DFT results

W on Hf's site in HfO2 (Pca21) (charge +1, spin 1/2, about C1 symmetry, nucleus: Hf with 7 O at 2.03 to 2.30 Å, 3.93 Å from the atom with the most spin) was studied in DD-PBE0 on HSE06 geometries (remark: the electron may be partly the host's own), where its net spin on the atom (in its Voronoi cell) equals 0.005 electrons.
Within DD-PBE0 on HSE06 geometries, a complex of N at an interstitial site and Si-site Ti in 4H-SiC (No. 186) (4H polytype, charge 0, spin 1/2, on the quasi-cubic site of Si, about Cs symmetry, nucleus: Si with 1 N at 1.67 Å and 3 C at 1.85 to 1.86 Å, 1.67 Å from the atom with the most spin) is found to have a net spin on the atom (in its Voronoi cell) of 0.004 electrons.